Simulation summary

Pd2SiGeS8 [P-1] | DFT (LDA) | energy of mixing ΔE_mix (reference states: PdSiS4 and PdGeS4, both in space group C2/m): 1.743 meV per atom